Compound & Space group & Theory & Lowest optical phonon frequency at Γ (imaginary shown as negative) [cm^-1] \\
\hline
alpha-Cs3Sb2Cl9 & P-3m1 & r2SCAN & 30.54 \\